Computed values

- amorphous Zn62W20Ge18 oxide: r²SCAN+rVV10 (remark: a learned potential made the glass) constant-volume specific heat (harmonic approximation, 500 K) 0.494 J/(g K), constant-volume specific heat (harmonic approximation, 600 K) 0.510 J/(g K)
- a-C-H-Si (31 at.% H and 31 at.% Si, balance C, mass density 2.325 g cm⁻³): r²SCAN+rVV10 (remark: a learned potential made the glass) constant-volume specific heat (harmonic approximation, 100 K) 0.182 J/(g K), constant-volume specific heat (harmonic approximation, 150 K) 0.360 J/(g K), constant-volume specific heat (harmonic approximation, 200 K) 0.539 J/(g K), constant-volume specific heat (harmonic approximation, 250 K) 0.706 J/(g K), constant-volume specific heat (harmonic approximation, 300 K) 0.853 J/(g K), constant-volume specific heat (harmonic approximation, 400 K) 1.08 J/(g K)
- amorphous Si61La30B9 oxide: r²SCAN+rVV10 (remark: a learned potential made the glass) constant-volume specific heat (harmonic approximation, 500 K) 0.643 J/(g K), constant-volume specific heat (harmonic approximation, 600 K) 0.678 J/(g K)
- a-Ta0.61Nb0.17Bi0.11Ge0.11O2.335: r²SCAN+rVV10 (remark: a learned potential made the glass) constant-volume specific heat (harmonic approximation, 100 K) 0.142 J/(g K), constant-volume specific heat (harmonic approximation, 150 K) 0.205 J/(g K), constant-volume specific heat (harmonic approximation, 200 K) 0.253 J/(g K), constant-volume specific heat (harmonic approximation, 250 K) 0.290 J/(g K), constant-volume specific heat (harmonic approximation, 300 K) 0.318 J/(g K), constant-volume specific heat (harmonic approximation, 400 K) 0.354 J/(g K)